DFT results

Compound; System; Functional; Remark; Initial-state Ga 1s core-level shift (CLS) from the mean Ga binding energy in the defect-free film [eV]; Initial-state gallium 1s core-electron binding energy minus that of the same atom without the defect [eV]
a-InGaZnO4 (cooling rate 3 K/ps); "Ga atom (bonded to 4 O; to 5 O without the defect; 2.98 Å from the defect) at an O vacancy holding one H (charge -1; as H on metal; the missing O was bonded to 1 Ga and 2 Zn; nearest metals Ga at 1.8 Å, Zn at 2.0 Å, Zn at 2.7 Å, Ga at 3.0 Å and Ga at 3.3 Å)"; DFT (r2SCAN); "not checked against measurements; a learned potential made the glass; metals trap two of the electrons, and in HSE06 such forms are almost never as stable as charge +1; includes a lasting rearrangement of the glass; without the cell's charged background, about 0.2 eV higher per unit of positive charge; with the core hole its sign may differ"; 0.08; -0.18